Computed values

Task: estimate the r²SCAN+rVV10//rev-vdW-DF2 result for SiBr3Cl(a) → SiBr3(a) + Cl(a) on the Si-terminated (112) face of the tetragonal polymorph of MoSi2 (remark: not checked against measurements).
Answer: reaction energy (each species adsorbed separately) -1.62 eV

Task: estimate the PBE0-D3(BJ) on r²SCAN+rVV10 geometries result for the reaction Zr-O + NH3 → Zr-NH2 + H-O of one molecule with one Zr-O bond in non-crystalline ZrO2 (one bond chosen as representative, 2.05 Å long, coordination 7 O at the attacked Zr and 3 Zr at the leaving O, angles to the bond at that O 98° and 140°) (remark: the same calculation in r2SCAN+rVV10 missed its lab check on reaction energies; a learned potential made the glass; other bonds change too; the search is unsure in glasses with a metal; the attacked bond doesn't fully break; includes a lasting rearrangement of the glass).
Answer: reaction energy (from the free gas and the empty glass, negative if favourable) 1.64 eV

Q: What does RPBE//r²SCAN+rVV10 give for the reaction C (adatom) + Si (top layer) → C (top layer) + Si (adatom) (an adatom's exchange into the top layer) on clean Si(001) 2×1 (A = 2.36 nm² per surface cell) (remark: not checked against measurements)?
A: The reaction energy is -0.47 eV.

Task: estimate the rev-vdW-DF2 result for the decomposition of adsorbed CH3C(CH3)N to adsorbed CH3C(CH2)N and adsorbed H on the nitrogen-terminated (10-11) face of ε-TaN (remark: not checked against measurements).
Answer: reaction energy (each species adsorbed separately) -1.12 eV

Task: estimate the r²SCAN+rVV10//rev-vdW-DF2 result for the surface reaction C2(ad) → 2 C(ad) on the (Al,Rh)-terminated RhAl(110) slab (remark: not checked against measurements).
Answer: reaction energy (each species adsorbed separately) 2.07 eV

Q: What does HSE06-D3(BJ)//r²SCAN+rVV10 with a CCSD(T) cluster correction give for the reaction SiH3* + H* → SiH2* + H2(g) (elimination from an adsorbed fragment; the group's H leaves with the other site's H) at two bonded surface atoms (Ge-SiH3 and Ge-H) on otherwise H-covered Si(110) (1.25 nm² cell) (remark: not checked against measurements; the path's product lies well above the lowest)?
A: The reaction energy (to the separated products) is 2.26 eV, the reaction energy (to the adsorbed products, before desorption) is 2.20 eV and the desorption energy of the gaseous product is 0.06 eV.

Task: estimate the HSE06-D3(BJ)//r²SCAN+rVV10 result for the reaction Ge-H* + Ge2H6 → Ge-GeH3* + GeH4 on H-passivated Ge(100)-2×1 with each dimer atom bonded to one H (A = 1.28 nm² per cell) (remark: not checked against measurements).
Answer: reaction energy (from the separated reactants to the adsorbed products) -0.61 eV, reaction energy (from the separated reactants to the separated products) -0.39 eV and desorption energy of the gaseous product 0.23 eV

Q: What does r²SCAN+rVV10 give for the reaction CoCp2 → Co(C5H5)* + C5H5* (CoCp2 = bis(cyclopentadienyl)cobalt) at a full inhibitor layer of acetylacetone (enol) (bound by Hacac → C5H7O2* + ½ H2; 2.7 per nm²), less one molecule per cell, on bare Cu(111) surface (A = 1.48 nm² per cell) (remark: not checked against measurements; the inhibitors move aside, over an unknown barrier)?
A: The reaction energy (from the separated reactants to the adsorbed products) is -1.34 eV.

Q: What does optB88-vdW//rev-vdW-DF2 give for the surface reaction C2H6* → C2H5* + H* on the Si-terminated IrSi(011) surface (axes b < a < c) (remark: not checked against measurements)?
A: The reaction energy (each species adsorbed separately) is -0.34 eV.

Q: What does optB88-vdW//rev-vdW-DF2 give for the elementary step N2H4* + Cl* → NH2NH* + HCl* on Mo(110) (remark: not checked against measurements)?
A: The reaction energy (each species adsorbed separately) is 1.22 eV.

Q: What does optB88-vdW//rev-vdW-DF2 give for the reaction Al(CH3)* → Al* + CH3* on Ru(10-15) (remark: this method puts whole depositions too far uphill)?
A: The reaction energy (each species adsorbed separately) is -0.28 eV.

Q: What does optB88-vdW//rev-vdW-DF2 give for the Ir(PF3)* → Ir* + PF3* step on aluminum/iridium-terminated IrAl(110) (remark: this method puts whole depositions too far uphill)?
A: The reaction energy (each species adsorbed separately) is 0.08 eV.